{"compound": "KLi₂BO₃", "space_group": "Pmmn", "method": "r2SCAN", "enthalpy of formation [eV/atom]": -2.3}
{"compound": "LaNi5P3", "space_group": "Cmcm", "method": "r2SCAN", "enthalpy of formation [eV/atom]": -0.9}
{"compound": "ScIn3Se6", "space_group": "R3", "method": "r2SCAN", "enthalpy of formation [eV/atom]": -1.0}
{"compound": "Ga₁₅BN₁₆", "space_group": "Im-3m", "method": "r2SCANh", "enthalpy of formation [eV/atom]": -0.1}
{"compound": "NaTbO₂", "space_group": "I4₁/amd", "method": "r2SCAN", "enthalpy of formation [eV/atom]": -3.0}
{"compound": "SrPtIn2", "space_group": "Cmcm", "method": "r2SCAN+rVV10", "enthalpy of formation [eV/atom]": -0.8}
{"compound": "Sc11Ga20OsO48", "space_group": "P1", "method": "r2SCAN", "enthalpy of formation [eV/atom]": -2.6}
{"compound": "HfSiAs", "space_group": "P4/nmm", "method": "r2SCAN", "enthalpy of formation [eV/atom]": -0.8}
{"compound": "Sr₇Cu₁₆CoO₂₄", "space_group": "P1", "method": "r2SCAN+U", "enthalpy of formation [eV/atom]": -1.5}
{"compound": "CoAsS", "space_group": "Pmn2₁", "method": "r2SCAN+rVV10", "enthalpy of formation [eV/atom]": -0.5}
{"compound": "ordered Sn₀.₉₃₇₅Si₀.₀₆₂₅O₂", "space_group": "Fmmm", "method": "B3LYP", "enthalpy of formation [eV/atom]": -1.7}
{"compound": "AuZr₁₅O₃₂", "space_group": "I-42m", "method": "r2SCAN", "enthalpy of formation [eV/atom]": -3.4}
{"compound": "Zr₂₂InSb", "space_group": "P-6m2", "system": "without spin polarization", "method": "r2SCAN", "enthalpy of formation [eV/atom]": -0.1}
{"compound": "Pb₂BrClF₂", "space_group": "P4/nmm", "method": "r2SCAN+rVV10", "enthalpy of formation [eV/atom]": -2.0}
{"compound": "In₄GeSb₂Te", "space_group": "I-42m", "method": "r2SCAN", "enthalpy of formation [eV/atom]": -0.2}
{"compound": "Tl₅Cu₁₄Se₁₀", "space_group": "C2/m", "method": "r2SCAN+rVV10", "enthalpy of formation [eV/atom]": -0.2}